Computed values

| crystal | system | functional | remark | solution energy (taking up wurtzite BeO and giving off monoclinic HfO2) [eV per Be] |
|---|---|---|---|---|
| free-standing (001) slab of polar orthorhombic (Pca21) HfO2 with 6 cation layers | polarization along c, 1×2 surface cell, positive and negative polar surfaces bearing 2 OH⁻ and 2 H⁺ respectively, Be-doped (1 on Hf sites, with 1 O vacancy, per 52 Å² cell), dopants in the surface cation layer on the negative side | LDA on r2SCAN+rVV10 geometries | not checked against measurements; includes a lasting rearrangement of the host | 0.149 |